First-principles data

CGeSi₂ (Cm), (001) biaxial strain, ε = -1.5% by rVV10 => volume 18.4 Å³/atom
Pt₃S₆Se₂Ta (P2/m), (100) biaxial strain, ε = +2% by optB88-vdW (remark: doubtful: the average over energy may be far from the value at the Fermi level itself, and can even change the other way) => density of states within about 0.4 eV of the Fermi level 0.341 states/eV per atom